Compound  Space group  Case  Functional  Remark  Result
MgSe4Zn3  P-43m  point defect Ge_Zn, ordered alloy  DD-RSH-CAM  -  highest stable charge 2 e; lowest stable charge 0.00 e
gallium monophosphide  -  point defect Ge_P, charge -1, atom: P with 4 Ga at 2.34 to 2.37 Å, 3.9 Å from the defect  r2SCAN  -  Bader charge of P (ground state) -0.80 e; change in the Bader charge of P (from the perfect crystal) 0.00 e
Ge(111), with one H on each top Ge atom  -  etch step (*Ge)Ge(OH)3 + H2O(g) → *GeH + Ge(OH)4(g) (H2O breaking the last Ge-Ge back bond; once the site has reacted with 2 H2O), 1.25 nm² cell  r2SCAN+rVV10  -  zero-point correction to the activation barrier (from the adsorbed state) -0.02 eV; zero-point correction to the transition-state energy (relative to the separated reactants) 0.08 eV; zero-point correction to the adsorption energy before reaction 0.1 eV
α-cristobalite SiO2(101) surface with 4.9 single silanol groups per nm²  -  band of the torsion of OH bonded to Hf (one mode per cell) at the reacting site before the step Hf-O-H* + Hf(NMe2)4 → Hf-O-Hf(NMe2)3* + HNMe2 (earlier: HfCl4 binds at O-H and loses Cl as HCl, then H2O replaces the grafted group's Cl with OH, releasing HCl (three times)), slab model with a cell area of 1.6 nm²  r2SCAN+rVV10  not checked against measurements; less sure, as it couples to atoms that were held  infrared intensity (per cell, field normal to the surface) 24 km/mol
O vacancy close to the SiO2/Si0.25Ge0.75(001) interface, with unstrained Si0.25Ge0.75  -  interface 1, depth 5.4 Å into a-SiO2, 2 silicon neighbors  TASK  one site in one model; shallow levels aren't counted  stable charge across the gap of Si0.25Ge0.75 0.00 e
β-Si3N4(0001) (6.0 NH2/nm², 6.0 NH/nm²)  -  C atom (in a molecule with no bond to the surface; bonded to 3 H and N; one of 8 alike) of intact adsorbed Hf(NMe2)4, θ = 0.67 nm⁻²  r2SCAN ΔSCF on r2SCAN+rVV10 geometries  its lab check passed, but had no case like this  core-level C 1s binding energy (from the vacuum level of the adsorbate-free surface, calibrated to one measured line) 290.29 eV
Ni_2 cluster on the clean RuO2(110) surface  -  lowest-energy geometry found, no chemical reaction with the support  PBEsol  the same calculation in r2SCAN+rVV10 missed its lab check; includes a change of the slab's own moment; rests on an intact structure that is metastable against reacting with the surface; the slab's magnetism may be an artefact  binding energy per atom against isolated adatoms (positive if bound) 0.34 eV; energy to detach one atom as an isolated adatom 0.68 eV
gaseous BBr3(NHMe2)  -  name: tribromo(dimethylamine)boron  binary-encounter-Bethe (BEB) theory on G0W0 levels//ωB97X-D3(BJ)  not checked against measurements  electron energy at the peak of the ionization cross section 64 eV
monoclinic hafnium(IV) oxide  P21/c  Y_Hf-Si_Hf associate, charge 0, spin 1/2, about C1 symmetry, nucleus: Y with 7 O at 2.14 to 2.77 Å, part of the defect, 4.58 Å from the atom with the most spin  PBEsol on HSE06 geometries  a lower, rearranged state exists; the isotropic part lacks core polarization  isotropic ⁸⁹Y hyperfine coupling a -3.41 MHz; axial ⁸⁹Y hyperfine coupling b (A∥ = a + 2b) -0.88 MHz
an O dangling bond (backed by one Si) near the interface of SiO2 on Si(111) (model 2)  -  0.7 Å into the amorphous SiO2 from interface 2, total charge 0, reaction: O-H → bare O + H in a nearby bond  r2SCAN + harmonic transition-state theory  one path at one site in one model; only H's modes are counted; no tunnelling; not checked against measurements  kinetic isotope effect on the forward rate, hydrogen over deuterium (at 125 °C) 4.7; kinetic isotope effect on the forward rate, hydrogen over deuterium (at 400 °C) 2.7; kinetic isotope effect on the reverse rate, hydrogen over deuterium (at 125 °C) 1.8; kinetic isotope effect on the reverse rate, hydrogen over deuterium (at 400 °C) 1.6
clean Rh(111)  -  ordered monolayer of the phosphonic acid C2H7O3P (R-PO(OH)2 → RPO3H* + ½ H2, R = ethyl), 4.6 molecules/nm², 2 per cell  optB88-vdW on rev-vdW-DF2 geometries  not checked against measurements  reaction energy per molecule (from the uncoated surface and the gas, negative if favourable) -1.72 eV
bare Ru(0001)  -  C atom (in C8H8O2Ru; bonded to H, 2 C and Ru; one of 4 alike) of reacted tricarbonyl(1,3-cyclohexadiene)ruthenium (split into C8H8O2Ru (on Ru) and CO (on Ru)), coverage 0.99 per nm²  r2SCAN ΔSCF on r2SCAN+rVV10 geometries  not checked against measurements; other products may be lower  initial-state part of the C 1s shift (relative to C bonded to H, 2 C and Ru in gaseous Ru(chd)(CO)3, a mean over 4 such atoms, after adding the adsorbate-free surface's work function) 0.62 eV